Calculated properties

Compound; Case; Method; Remark; Result
a free-standing (100) film of 6 cation layers cut from non-polar orthorhombic (Pbcn) HfO2; indexed on a 4.9 × 5.7 × 5.2 Å cell, at +1.5% biaxial strain, bare; HSE06 on r²SCAN+rVV10 geometries; "not checked against measurements; the k-mesh can miss a band edge"; "ionization energy averaged over both surfaces 8.54 eV; Eea averaged over the two sides 2.83 eV; calculated E_gap (counting any surface states) 5.71 eV"
freestanding ZrO2 membrane with (111) faces and 2 cation layers, derived from the polar oIII polymorph (Pca2_1); polar c axis, F⁻ adsorption on the positive face and F-for-O substitution on the negative face, 1 of each per 46 Å² surface cell; HSE06 on r²SCAN+rVV10 geometries; "this method missed its lab check; the k-mesh can miss a band edge"; "ionization energy from the bulk VBM at the positive polar surface 8.55 eV; bulk-referenced ionization potential of the negatively polarized surface 7.92 eV"
free-standing rutile (P42/mnm) GeO2(101) slab with 2 cation layers; uncovered surfaces; HSE06 on r²SCAN+rVV10 geometries; "not checked against measurements; the film left that phase as it relaxed, and what it became depends on the search; the k-mesh can miss a band edge"; "ionization energy averaged over both surfaces 9.43 eV; Eea averaged over the two sides 4.17 eV; calculated E_gap (counting any surface states) 5.26 eV"
free-standing brookite TiO2(001) slab with 6 cation layers; Miller indices refer to a 9.2 × 5.4 × 5.1 Å cell, 1 O per 50 Å² cell on each surface replaced by 2 F each; r²SCAN+rVV10; "not checked against measurements; the k-mesh can miss a band edge"; "ionization energy averaged over both surfaces 7.75 eV; Eea averaged over the two sides 5.05 eV; calculated E_gap (counting any surface states) 2.69 eV"
freestanding (100)-oriented monoclinic Hf0.5Zr0.5O2 (P21/c) thin film with a thickness of 6 cation layers; alternate-plane Hf/Zr ordering, ε_biaxial = +3%, bare surfaces; one-shot HSE06 on r²SCAN+rVV10 orbitals and geometries; "not checked against measurements; the k-mesh can miss a band edge"; "ionization energy averaged over both surfaces 8.31 eV; Eea averaged over the two sides 3.24 eV; calculated E_gap (counting any surface states) 5.07 eV"
β-Ga2O3(-201) slab in vacuum (6 cation layers, bulk space group C2/m); indexed using lattice parameters 12.2, 3.0 and 5.8 Å, 2×1 simulation cell, 6 H2O per 45 Å² added to each of the two surfaces; r²SCAN+rVV10; "not checked against measurements; some molecules are loosely bound and turn easily; sensitive to the arrangement of H; the k-mesh can miss a band edge"; "ionization energy averaged over both surfaces 7.09 eV; Eea averaged over the two sides 3.75 eV; calculated E_gap (counting any surface states) 3.35 eV"
a free-standing (01-11) film of 6 cation layers cut from hexagonal (P-3m1) La2O3; indexed on a 3.9 × 3.9 × 6.1 Å cell, 2×1 cell, with 5 H2O taken up on each face per 55 Å² cell; r²SCAN+rVV10; "not checked against measurements; sensitive to the arrangement of H; the k-mesh can miss a band edge"; "ionization energy averaged over both surfaces 5.84 eV; Eea averaged over the two sides 1.66 eV; calculated E_gap (counting any surface states) 4.18 eV"